Computed values

Re₃P₄ [#12], relaxed using the r2SCAN functional, b the shortest axis and a the longest by LAK + Boltzmann transport with a constant relaxation time (remark: the same calculation in r2SCAN missed its lab check on Hall coefficients for a constant mean free path; the mean Hall coefficient's sign depends on the scattering that is assumed; so anisotropic that a polycrystal's value can lie far from the mean) -> ordinary weak-field Hall coefficient at 295 K (negative if electron-like) (averaged over directions) 0.259 ×10⁻¹⁰ m³/C
CrB-type ZrAl [Cmcm], r2SCAN structure, axes a < c < b by PBEsol + Boltzmann transport with a constant relaxation time (remark: the same calculation in r2SCAN missed its lab check on Hall coefficients for a constant mean free path; so anisotropic that a polycrystal's value can lie far from the mean) -> ordinary weak-field Hall coefficient at 295 K (negative if electron-like) (field along a) 11.9 ×10⁻¹⁰ m³/C, ordinary weak-field Hall coefficient at 295 K (negative if electron-like) (field along b) 0.603 ×10⁻¹⁰ m³/C, ordinary weak-field Hall coefficient at 295 K (negative if electron-like) (field along c) 0.839 ×10⁻¹⁰ m³/C, ordinary weak-field Hall coefficient at 295 K (negative if electron-like) (averaged over directions) 4.43 ×10⁻¹⁰ m³/C
Zr₅SiSb₃ [#193], relaxed using the r2SCAN functional by r2SCAN + Boltzmann transport with a constant relaxation time (remark: this method missed its lab check on Hall coefficients for a constant mean free path) -> ordinary weak-field Hall coefficient at 295 K (negative if electron-like) (field along a) -29.1 ×10⁻¹⁰ m³/C, ordinary weak-field Hall coefficient at 295 K (negative if electron-like) (field along c) -15.1 ×10⁻¹⁰ m³/C, ordinary weak-field Hall coefficient at 295 K (negative if electron-like) (averaged over directions) -24.4 ×10⁻¹⁰ m³/C
PdCu4 [P42/m], r2SCAN structure by PBEsol + Boltzmann transport with a constant mean free path (remark: the same calculation in r2SCAN missed its lab check) -> ordinary weak-field Hall coefficient at 295 K (negative if electron-like) (field along a) -1.35 ×10⁻¹⁰ m³/C, ordinary weak-field Hall coefficient at 295 K (negative if electron-like) (field along c) 2.01 ×10⁻¹⁰ m³/C, ordinary weak-field Hall coefficient at 295 K (negative if electron-like) (averaged over directions) -0.232 ×10⁻¹⁰ m³/C
Li₂CuP [#194], relaxed using the r2SCAN functional by LAK + Boltzmann transport with a constant relaxation time (remark: the same calculation in r2SCAN missed its lab check on Hall coefficients for a constant mean free path; so anisotropic that a polycrystal's value can lie far from the mean) -> ordinary weak-field Hall coefficient at 295 K (negative if electron-like) (field along a) -40.7 ×10⁻¹⁰ m³/C, ordinary weak-field Hall coefficient at 295 K (negative if electron-like) (field along c) 18.0 ×10⁻¹⁰ m³/C, ordinary weak-field Hall coefficient at 295 K (negative if electron-like) (averaged over directions) -21.1 ×10⁻¹⁰ m³/C
L12 YTl₃, relaxed using the r2SCAN functional by HSE06 + Boltzmann transport with a constant relaxation time (remark: the same calculation in r2SCAN missed its lab check on Hall coefficients for a constant mean free path; the mean Hall coefficient's sign depends on the scattering that is assumed) -> ordinary weak-field Hall coefficient at 295 K (negative if electron-like) -2.67 ×10⁻¹⁰ m³/C
D024 HfPd₃, relaxed using the r2SCAN functional by LAK + Boltzmann transport with a constant relaxation time (remark: the same calculation in r2SCAN missed its lab check on Hall coefficients for a constant mean free path; a component's sign depends on the scattering that is assumed) -> ordinary weak-field Hall coefficient at 295 K (negative if electron-like) (field along a) 6.80 ×10⁻¹⁰ m³/C, ordinary weak-field Hall coefficient at 295 K (negative if electron-like) (field along c) 26.0 ×10⁻¹⁰ m³/C, ordinary weak-field Hall coefficient at 295 K (negative if electron-like) (averaged over directions) 13.2 ×10⁻¹⁰ m³/C
CaAuIn₂ [#63], structure optimized with r2SCAN, axes chosen so that b > c > a by LAK + Boltzmann transport with a constant relaxation time (remark: the same calculation in r2SCAN missed its lab check on Hall coefficients for a constant mean free path) -> ordinary weak-field Hall coefficient at 295 K (negative if electron-like) (field along a) 2.50 ×10⁻¹⁰ m³/C, ordinary weak-field Hall coefficient at 295 K (negative if electron-like) (field along b) 4.80 ×10⁻¹⁰ m³/C, ordinary weak-field Hall coefficient at 295 K (negative if electron-like) (field along c) 4.23 ×10⁻¹⁰ m³/C, ordinary weak-field Hall coefficient at 295 K (negative if electron-like) (averaged over directions) 3.84 ×10⁻¹⁰ m³/C
B2 ZrRu by PBEsol + Boltzmann transport with electron-phonon scattering (remark: the same calculation in r2SCAN missed its lab check on Hall coefficients for a constant mean free path) -> ordinary weak-field Hall coefficient at 295 K (negative if electron-like) 8.91 ×10⁻¹⁰ m³/C, phonon-limited Hall mobility at 295 K 140 cm²/(V s)
La₃TlC [#221], relaxed using the r2SCAN functional by PBEsol + Boltzmann transport with a constant relaxation time (remark: the same calculation in r2SCAN missed its lab check on Hall coefficients for a constant mean free path) -> ordinary weak-field Hall coefficient at 295 K (negative if electron-like) 7.85 ×10⁻¹⁰ m³/C
1T-tantalum carbosulfide, relaxed using the r2SCAN functional by LAK + Boltzmann transport with a constant mean free path (remark: the same calculation in r2SCAN missed its lab check; without dispersion, so weakly bound layers or chains may lie too far apart; the mean Hall coefficient's sign depends on the scattering that is assumed; so anisotropic that a polycrystal's value can lie far from the mean; numerically unsure, as it hardly conducts in one direction) -> ordinary weak-field Hall coefficient at 295 K (negative if electron-like) (field along a) -3.18 ×10⁻¹⁰ m³/C, ordinary weak-field Hall coefficient at 295 K (negative if electron-like) (field along c) -1.96 ×10⁻¹⁰ m³/C, ordinary weak-field Hall coefficient at 295 K (negative if electron-like) (averaged over directions) -2.77 ×10⁻¹⁰ m³/C
anti-NiAs-type niobium nitride, relaxed using the r2SCAN functional by r2SCAN + spin-orbit coupling + Boltzmann transport with a constant relaxation time (remark: the same calculation in r2SCAN missed its lab check on Hall coefficients for a constant mean free path; a component's sign depends on the scattering that is assumed) -> ordinary weak-field Hall coefficient at 295 K (negative if electron-like) (field along a) 2.97 ×10⁻¹⁰ m³/C, ordinary weak-field Hall coefficient at 295 K (negative if electron-like) (field along c) 0.006 ×10⁻¹⁰ m³/C, ordinary weak-field Hall coefficient at 295 K (negative if electron-like) (averaged over directions) 1.98 ×10⁻¹⁰ m³/C
RbCu₄S₃ [#123], relaxed using the r2SCAN functional by LAK + Boltzmann transport with a constant mean free path (remark: the same calculation in r2SCAN missed its lab check; so anisotropic that a polycrystal's value can lie far from the mean) -> ordinary weak-field Hall coefficient at 295 K (negative if electron-like) (field along a) 10.8 ×10⁻¹⁰ m³/C, ordinary weak-field Hall coefficient at 295 K (negative if electron-like) (field along c) 7.33 ×10⁻¹⁰ m³/C, ordinary weak-field Hall coefficient at 295 K (negative if electron-like) (averaged over directions) 9.66 ×10⁻¹⁰ m³/C
Nb5Pt3O [P63/mcm], r2SCAN structure by PBEsol + Boltzmann transport with a constant relaxation time (remark: the same calculation in r2SCAN missed its lab check on Hall coefficients for a constant mean free path; the mean Hall coefficient's sign depends on the scattering that is assumed; may not be converged; so anisotropic that a polycrystal's value can lie far from the mean) -> ordinary weak-field Hall coefficient at 295 K (negative if electron-like) (field along a) -0.150 ×10⁻¹⁰ m³/C, ordinary weak-field Hall coefficient at 295 K (negative if electron-like) (field along c) 1.51 ×10⁻¹⁰ m³/C, ordinary weak-field Hall coefficient at 295 K (negative if electron-like) (averaged over directions) 0.405 ×10⁻¹⁰ m³/C
LiPt7 [Fm-3m], r2SCAN structure by r2SCAN + Boltzmann transport with a constant mean free path (remark: this method missed its lab check; the mean Hall coefficient's sign depends on the scattering that is assumed; the bands' parts of the mean Hall coefficient nearly cancel, so unequal scattering could change even its sign) -> ordinary weak-field Hall coefficient at 295 K (negative if electron-like) 0.215 ×10⁻¹⁰ m³/C
Pt₅ZnP [#123], relaxed using the r2SCAN functional by r2SCAN + spin-orbit coupling + Boltzmann transport with a constant mean free path (remark: the same calculation in r2SCAN missed its lab check) -> ordinary weak-field Hall coefficient at 295 K (negative if electron-like) (field along a) 5.97 ×10⁻¹⁰ m³/C, ordinary weak-field Hall coefficient at 295 K (negative if electron-like) (field along c) 2.14 ×10⁻¹⁰ m³/C, ordinary weak-field Hall coefficient at 295 K (negative if electron-like) (averaged over directions) 4.70 ×10⁻¹⁰ m³/C